Computed values

## ScVO4 [P2/c], (010) surface, 15.6 Å film
r²SCAN results
specific surface energy: 0.31 J/m2

## B19 TiAu martensite, (1 0 0) facet, film thickness 18.4 Å
HSE12s results
remark: doubtful: it includes the strain energy of another functional's geometry
specific surface energy: 1.53 J/m2

## Mg-Zn-Sn compound Mg3Zn2Sn [P4/mmm, no. 123], (1 1 0) facet, film thickness 9.4 Å
PET-MAD-S 1.6 (machine-learned potential) results
specific surface energy: 0.67 J/m2

## ZrO2 (zirconium oxide) [C2/m, no. 12], (1 1 0) facet, film thickness 9.0 Å
HISS+SOC results
remark: doubtful: it includes the strain energy of another functional's geometry
specific surface energy: 0.90 J/m2
observed: ZrO2 (monoclinic, P21/c): mean surface energy = 2.9 J/m² (surface enthalpy, hydrated surface, averaged over facets, calorimetry on nanoparticles)

## Ca2Rh [Fm-3m], (111) surface, 15.7 Å film
r²SCAN results
specific surface energy: 0.58 J/m2

## Ag-Cu-Au-Sn compound AgCu3Au4Sn4 [C2/m, no. 12], (0 1 0) facet, film thickness 13.1 Å
HISS results
remark: doubtful: it includes the strain energy of another functional's geometry
specific surface energy: 0.84 J/m2

## potassium tin telluride K2Sn3Te5 [C2/m, no. 12], (1 0 0) facet, film thickness 20.4 Å
r²SCAN results
specific surface energy: 0.13 J/m2

## V-W-Mo compound V7W2Mo2 [C2/m, no. 12], (1 0 0) facet, film thickness 5.4 Å
PET-OMAD-S (machine-learned potential) results
specific surface energy: 3.24 J/m2

## 2H-barium nickelate, (11-20) facet, film thickness 5.6 Å
optB88-vdW results
remark: doubtful: it includes the strain energy of another functional's geometry
specific surface energy: 1.19 J/m2

## yttrium germanide YGe3 [Cmcm, no. 63], (1 1 0) facet, film thickness 3.9 Å
HSE results
remark: doubtful: it includes the strain energy of another functional's geometry
specific surface energy: 0.98 J/m2

## rhombohedral sodium azide, (10-10) facet, film thickness 5.3 Å
rMS-RPBEl results
remark: doubtful: it includes the strain energy of another functional's geometry
specific surface energy: 0.37 J/m2

## MgPtCuIn [F-43m], (110) surface, 11.2 Å film
HSEsol results
remark: doubtful: it includes the strain energy of another functional's geometry
specific surface energy: 1.17 J/m2

## Hf-Pd-Zn compound HfPdZn4 [P4/mmm, no. 123], (1 0 1) facet, film thickness 11.5 Å
r2SCAN+SOC results
remark: doubtful: it includes the strain energy of another functional's geometry
specific surface energy: 1.58 J/m2

## scandium indium oxide Sc4In2O [I4/mmm, no. 139], (0 0 1) facet, film thickness 7.5 Å
HSE results
remark: doubtful: it includes the strain energy of another functional's geometry
specific surface energy: 0.80 J/m2

## Zr-Ru-In compound Zr6RuIn [R-3, no. 148], (10-10) facet, film thickness 11.7 Å
MACE-MPA-0 (machine-learned potential) results
specific surface energy: 1.57 J/m2

## vanadium zinc nitride V2ZnN [R-3m, no. 166], (11-20) facet, film thickness 4.3 Å
SG4 results
remark: doubtful: it includes the strain energy of another functional's geometry
specific surface energy: 2.55 J/m2